First-principles data

| compound | symmetry | system | functional | vacuum work function [eV] |
|---|---|---|---|---|
| NiRh3Al5O(0 0 1) surface | P-4m2 | - | r2SCAN meta-GGA | 8.7 |
| Fe2Co3Ga(10-14) surface | P-3m1 | - | r2SCAN meta-GGA | 4.8 |
| CoRh2S4(1 0 0) surface | C2/m | nonmagnetic calculation | r2SCAN+rVV10 | 5.7 |
| Al3C | R-3m | (10-11) surface | r2SCAN meta-GGA | 3.9 |
| Sc2MoAl3(02-21) surface | R-3m | - | r2SCAN meta-GGA | 3.7 |
| Sc4Si3Te | Cmcm | (010) surface | r2SCAN+rVV10 | 3.9 |
| Li2CuAl | Pmmm | (101) surface | GGA-PBEsol | 3.1 |
| Mo3Ni20B6(1 1 0) surface | Fm-3m | nonmagnetic calculation | GGA-PBEsol | 5.0 |
| PrPa2O6(01-13) surface | P-3m1 | - | r2SCAN meta-GGA | 2.8 |
| MgCuZn | Imma | (110) surface | r2SCAN meta-GGA | 4.0 |
| Ti6Ru7Al | R-3 | (14-50) surface | r2SCAN meta-GGA | 4.6 |
| Lu2ReAl3(21-30) surface | P63/mmc | - | r2SCAN meta-GGA | 3.7 |
| ThZrBi(1 1 2) surface | I4/mmm | - | r2SCAN+rVV10 | 3.6 |
| TaW2Mo2 | I4/mmm | (105) surface | r2SCAN meta-GGA | 4.7 |
| Sc2ZrGe5Se(0 0 1) surface | Pmmn | - | r2SCAN meta-GGA | 4.9 |
| ScNi4Ge2 | P42/mnm | (111) surface, no spin | r2SCAN meta-GGA | 4.2 |